HISS gives Ta2Si (I4/mcm) a mean density of states in a window of roughly ±0.2 eV centred on EF of 0.345 states/eV per atom.